Computed values

1. NaCl-type NaI, neutral vacancy on the Na sublattice, 32-atom supercell: DFT-PBEsol average outward relaxation of the first-neighbor shell around the defect 0.058 Å, maximum host-atom displacement 0.058 Å
2. WMoS₂Te₂ (P3m1), neutral vacancy on the Mo sublattice (next to 6 S), 36-atom supercell: PBE+D3(BJ) average outward relaxation of the first-neighbor shell around the defect 0.185 Å, maximum host-atom displacement 0.375 Å
3. NbPS (Immm), neutral P vacancy, 30-atom cell: DFT-PBE average outward relaxation of the first-neighbor shell around the defect -0.012 Å, maximum host-atom displacement 0.266 Å
4. chalcopyrite CdSnAs₂, neutral As-on-Sn antisite, 32-atom supercell: DFT-r2SCAN average outward relaxation of the first-neighbor shell around the defect -0.081 Å, maximum host-atom displacement 0.085 Å
5. indium gold antimonide InAuSb₂ (P3m1), neutral vacancy on the In sublattice, 36-atom supercell: DFT-PBEsol average outward relaxation of the first-neighbor shell around the defect -0.723 Å, maximum host-atom displacement 1.222 Å
6. W4MoC5 (Cm), neutral C vacancy (site 5 of 5), 30-atom cell: DFT-r2SCAN average outward relaxation of the first-neighbor shell around the defect 0.024 Å, maximum host-atom displacement 0.046 Å
7. niobium zirconium oxide NbZrO₄ (P4̄m2), neutral vacancy on the O sublattice (10-fold site), 24-atom supercell: DFT-PBEsol average outward relaxation of the first-neighbor shell around the defect -0.070 Å, maximum host-atom displacement 0.209 Å
8. Cd₂HgSeTe₂ (P3m1), neutral vacancy on the Te sublattice (next to 3 Cd and 1 Hg), 24-atom supercell: DFT-PBEsol average outward relaxation of the first-neighbor shell around the defect -0.317 Å, maximum host-atom displacement 2.234 Å
9. manganese iron cobalt silicide MnFe₂Co₆Si₃ (I4/mmm), neutral Mn-on-Co antisite (next to 2 Fe, 2 Mn and 4 Si), 24-atom supercell: DFT-PBE average outward relaxation of the first-neighbor shell around the defect -0.006 Å, maximum host-atom displacement 0.013 Å
10. In₄Sb₃As (P4̄3m), neutral As-on-In antisite, 32-atom supercell: DFT-PBE average outward relaxation of the first-neighbor shell around the defect -0.048 Å, maximum host-atom displacement 0.083 Å
11. Li₂AgSn intermetallic (Fm3̄m), neutral Sn-on-Ag antisite, 32-atom supercell: DFT-PBE average outward relaxation of the first-neighbor shell around the defect 0.052 Å, maximum host-atom displacement 0.056 Å
12. Al₆PAs₅ (P3m1), neutral P-on-As antisite (site 4 of 5), 36-atom supercell: DFT (LDA) average outward relaxation of the first-neighbor shell around the defect -0.060 Å, maximum host-atom displacement 0.064 Å
13. indium gallium selenide InGa₃Se₄ (P2₁/m), neutral vacancy on the In sublattice, 32-atom supercell: PBE+D3(BJ) average outward relaxation of the first-neighbor shell around the defect -0.352 Å, maximum host-atom displacement 1.391 Å
14. tantalum niobium carbide Ta₃Nb₂C₅ (C2/m), neutral vacancy on the C sublattice (site 1 of 3), 30-atom supercell: DFT (LDA) average outward relaxation of the first-neighbor shell around the defect 0.078 Å, maximum host-atom displacement 0.089 Å
15. YSc2GaN4 (R3m), neutral Y-on-Ga antisite, 32-atom cell: DFT-PBE average outward relaxation of the first-neighbor shell around the defect 0.091 Å, maximum host-atom displacement 0.111 Å
16. WTaS₃Se (P3m1), neutral S-on-W antisite, 24-atom supercell: r²SCAN+D3(BJ) average outward relaxation of the first-neighbor shell around the defect 0.084 Å, maximum host-atom displacement 0.159 Å
17. Li₂CSe₃ (P6₃/mcm), neutral vacancy on the Se sublattice, 36-atom supercell: DFT-PBE average outward relaxation of the first-neighbor shell around the defect 0.552 Å, maximum host-atom displacement 1.260 Å
18. Li₂AgIn intermetallic (F4̄3m), neutral vacancy on the Ag sublattice, 32-atom supercell: DFT-r2SCAN average outward relaxation of the first-neighbor shell around the defect -0.058 Å, maximum host-atom displacement 0.092 Å
19. PdSeS (Pca2₁), neutral vacancy on the Pd sublattice, 24-atom supercell: rev-vdW-DF2 average outward relaxation of the first-neighbor shell around the defect 0.050 Å, maximum host-atom displacement 0.216 Å
20. tantalum niobium phosphide TaNbP₂ (Cm), neutral vacancy on the P sublattice (site 2 of 6), 36-atom supercell: DFT-PBEsol average outward relaxation of the first-neighbor shell around the defect 0.005 Å, maximum host-atom displacement 0.042 Å
21. Ga₂AsBi (R3m), neutral vacancy on the Ga sublattice (next to 1 As and 3 Bi), 28-atom supercell: DFT (LDA) average outward relaxation of the first-neighbor shell around the defect -0.415 Å, maximum host-atom displacement 0.464 Å
22. Cd₅ZnSSe₅ (Pm), neutral Zn-on-Cd antisite (site 5 of 5), 24-atom supercell: DFT-PBE average outward relaxation of the first-neighbor shell around the defect -0.140 Å, maximum host-atom displacement 0.158 Å
23. molybdenum nitride MoN (P6₃/mmc), neutral vacancy on the Mo sublattice (site 1 of 2), 32-atom supercell: DFT-PBEsol average outward relaxation of the first-neighbor shell around the defect 0.029 Å, maximum host-atom displacement 0.164 Å
24. rock-salt YN (Fm3̄m), neutral vacancy on the N sublattice, 32-atom supercell: DFT-PBE average outward relaxation of the first-neighbor shell around the defect 0.077 Å, maximum host-atom displacement 0.077 Å
25. titanium niobium molybdenum silicide TiNbMoSi₆ (P2), neutral vacancy on the Ti sublattice, 36-atom supercell: DFT-PBEsol average outward relaxation of the first-neighbor shell around the defect -0.064 Å, maximum host-atom displacement 0.137 Å
26. TaNb3N4 (Pmm2), neutral N vacancy (next to 5 Nb and 1 Ta), 32-atom cell: DFT-PBEsol average outward relaxation of the first-neighbor shell around the defect -0.001 Å, maximum host-atom displacement 0.038 Å
27. Nb₆InSn intermetallic (Pm3̄), neutral vacancy on the Sn sublattice, 32-atom supercell: DFT-PBE average outward relaxation of the first-neighbor shell around the defect -0.048 Å, maximum host-atom displacement 0.048 Å
28. BaSr2Ti3O9 (P-3m1), neutral Ti vacancy (site 1 of 2), 30-atom cell: DFT-PBEsol average outward relaxation of the first-neighbor shell around the defect 0.128 Å, maximum host-atom displacement 0.166 Å
29. 3C-GeC, neutral vacancy on the C sublattice, 32-atom supercell: DFT-r2SCAN average outward relaxation of the first-neighbor shell around the defect -0.042 Å, maximum host-atom displacement 0.042 Å
30. Zn2SSe (P3m1), neutral Se vacancy (site 2 of 3), 36-atom cell: DFT-PBE average outward relaxation of the first-neighbor shell around the defect -0.295 Å, maximum host-atom displacement 0.514 Å
31. YGa₂ intermetallic (P6/mmm), neutral vacancy on the Y sublattice, 24-atom supercell: DFT-r2SCAN average outward relaxation of the first-neighbor shell around the defect 0.003 Å, maximum host-atom displacement 0.025 Å
32. Y3LuO6 (R3), neutral Y vacancy (site 3 of 3), 30-atom cell: DFT-PBE average outward relaxation of the first-neighbor shell around the defect 0.295 Å, maximum host-atom displacement 0.328 Å